ZnF2 in Pbcn, at 300 K | r2SCAN | κL 5.1 W/(m K) | kL (no isotope scattering) 5.2 W/(m K) | polycrystalline lattice thermal conductivity (100 nm grain size) 4.1 W/(m K) | lattice thermal diffusivity αL 1.6 mm²/s | isochoric heat capacity per unit volume 3.17 MJ/(m³ K) | heat-capacity-weighted anharmonic linewidth-to-frequency ratio in percent 3.2